Calculated properties

Within HSE06 hybrid DFT, a substitutional technetium impurity at the gallium site in indium gallium zinc oxide (InGaZnO₄) (space group P2/m, no. 10) (Ga and Zn ordered in rows, charge +1, spin 3/2, about Cs symmetry, nucleus: Ga with 4 O at 1.88 to 1.91 Å, 3.2 Å from the atom with the most spin) is found to have an e²qQ/h for ⁶⁹Ga of -10.3 MHz, an EFG asymmetry parameter η of 0.51, a Voronoi spin population of the atom of 0.009 electrons, a spin-up minus spin-down s occupation in the atom's PAW sphere of 0.005 electrons and a p-orbital spin population in the atom's PAW sphere of 0.004 electrons.
A substitutional manganese impurity at the gallium site next to a nitrogen vacancy in gallium nitride (GaN) (charge +1, spin 2, about Cs symmetry, nucleus: Ga with 4 N at 1.93 to 1.98 Å, 3.12 Å from the atom with the most spin, mean of 2 alike) was studied in PBEsol on HSE06 geometries, where its e²qQ/h for ⁶⁹Ga equals 12.5 MHz and its Voronoi spin population of the atom equals 0.004 electrons.
Within HSE06 hybrid DFT, Mg on Ga's site next to Zn on Ga's site in beta-Ga2O3 (space group C2/m) (charge -1, spin 1/2, on the Ga site with 4 O at a mean 1.84 Å and the Ga site with 6 O at a mean 2.00 Å, about C1 symmetry, nucleus: Ga with 4 O at 1.83 to 1.86 Å, 3.3 Å from the atom with the most spin) is found to have an e²qQ/h for ⁶⁹Ga of -18.4 MHz, an EFG asymmetry parameter η of 0.51, a Voronoi spin population of the atom of -0.002 electrons, a spin-up minus spin-down s occupation in the atom's PAW sphere of -0.001 electrons, a p-orbital spin population in the atom's PAW sphere of -0.002 electrons and a d contribution to the site's PAW-sphere spin magnetisation of 0.001 electrons.
A substitutional gallium impurity at the zirconium site next to a substitutional niobium impurity at the zirconium site in monoclinic ZrO₂ (space group P2₁/c, no. 14) (charge -1, spin 1/2, about C1 symmetry, nucleus: Ga with 5 O at 1.93 to 2.09 Å, part of the defect, 3.15 Å from the atom with the most spin) was studied in r2SCAN on HSE06 geometries (remark: the sign means little, as η is near 1), where its e²qQ/h for ⁶⁹Ga equals 14.9 MHz.
A substitutional gallium impurity at the silicon site next to a substitutional sulfur impurity at the oxygen site in quartz (SiO₂) (space group P3₂21, no. 154) (charge +2, spin 1/2, about C1 symmetry, nucleus: Ga with 4 O at 1.74 to 2.01 Å, part of the defect, 3.6 Å from the atom with the most spin) was studied in HSE06 hybrid DFT, where its e²qQ/h for ⁶⁹Ga equals 64.5 MHz, its EFG asymmetry parameter η equals 0.84 and its Voronoi spin population of the atom equals 0.000 electrons.
A substitutional carbon impurity at the oxygen site next to a substitutional gallium impurity at the aluminum site in alpha-Al₂O₃ (charge +1, spin 1/2, about C1 symmetry, nucleus: Ga with 5 O at 1.89 to 2.11 Å and 1 C at 2.01 Å, part of the defect, 2.01 Å from the atom with the most spin) was studied in HSE06 hybrid DFT (remark: this charge is never the stable one), where its e²qQ/h for ⁶⁹Ga equals -27.9 MHz, its EFG asymmetry parameter η equals 0.84, its Voronoi spin population of the atom equals 0.029 electrons, its spin-up minus spin-down s occupation in the atom's PAW sphere equals 0.008 electrons, its p-orbital spin population in the atom's PAW sphere equals 0.016 electrons and its d contribution to the site's PAW-sphere spin magnetisation equals 0.010 electrons.
A substitutional gallium impurity at the silicon site next to fluorine at an interstitial site in 4H-SiC (space group P6₃mc, no. 186) (4H polytype, charge -1, spin 1/2, on the hexagonal site of Si, about C1 symmetry, nucleus: Ga with 3 C at 1.93 to 2.00 Å and 1 F at 1.95 Å, part of the defect, 2.51 Å from the atom with the most spin) was studied in DD-PBE0 on HSE06 geometries (remark: this charge is never the stable one), where its e²qQ/h for ⁶⁹Ga equals 85.4 MHz and its Voronoi spin population of the atom equals 0.045 electrons.
Within r2SCAN on HSE06 geometries, Ga on Hf's site next to La on Hf's site in HfZrO4 (space group Pc) (polar orthorhombic phase, Hf and Zr in alternate (001) planes, charge -1, spin 1/2, about C1 symmetry, nucleus: Ga with 4 O at 1.88 to 1.93 Å, part of the defect, 2.81 Å from the atom with the most spin) (remark: this charge is never the stable one) is found to have an e²qQ/h for ⁶⁹Ga of -31.3 MHz and a Voronoi spin population of the atom of -0.006 electrons.